Simulation summary

α-cristobalite SiO2(101) with 4.9 single silanols per nm², band of the bend of OH bonded to Hf and Si (one mode per cell) at the reacting site after the step Hf-O-H* + ZrCl4 → Hf-O-ZrCl3* + HCl (earlier: HfCl4 binds at O-H and loses Cl as HCl, then H2O replaces the grafted group's Cl with OH, releasing HCl (three times)), 1.6 nm² cell | DFT-PBEsol (remark: not checked against measurements; the product may have lower forms) | out-of-plane IR intensity per cell 240 km/mol